Calculated properties

Ga2Al2N3P in #156 was studied in GGA-PBEsol, where its lattice constant a equals 3.289 Å and its c equals 10.96 Å.